Calculated properties

| Compound | Case | Method | Remark | Log10 of the backward rate constant in s⁻¹ (300 °C, per site at unit coverages) |
|---|---|---|---|---|
| HCHO* → HCO* + H* on Ru(0001) precovered with 2.9 tmm nm⁻² | 1.02 nm² cell, tmm: trimethylenemethane | harmonic transition-state theory on rev-vdW-DF2 | this method missed its lab check on clean surfaces' barriers; an adsorbed state may be short-lived | 9.1 |
| loss of the cyclic C(CHCH3)CHCHCHCH ligand from adsorbed Rh(cyclo-C(CHCH3)CHCHCHCH) to the Rh(100) surface, leaving Rh* | - | harmonic transition-state theory on optB88-vdW//rev-vdW-DF2 | the same calculation in rev-vdW-DF2 missed its lab check on barriers; DFT didn't follow the whole path | 6.2 |
| reaction Ir(EtCp)* + O* → Ir(cyclo[C(CH2CH2)CHCHCHCH])* + OH* on Ir(100) | - | harmonic transition-state theory on RPBE//rev-vdW-DF2 | an adsorbate's ring lies on the surface, and has nearly left its metal | 3.5 |